PBEsol run on TiBaO₃ [Pm-3m], with the lattice vectors of BaTaO₃ finished: shear modulus (Hill average) = 92.25 GPa, Young's modulus (Hill average) = 222.3 GPa, elastic constant C11 = 221.7 GPa, elastic constant C12 = 77.53 GPa, elastic constant C44 = 108.8 GPa [lab value: unstrained TiBaO3 (P4mm): shear modulus = 38 GPa (ceramic, 298 K, about 99% dense, ultrasonic); unstrained TiBaO3 (cubic, Pm-3m): Young's modulus = 120 GPa (ceramic, above Tc), C11 = 214 GPa, C12 = 140 GPa, C44 = 108 GPa (single crystal, paraelectric phase)]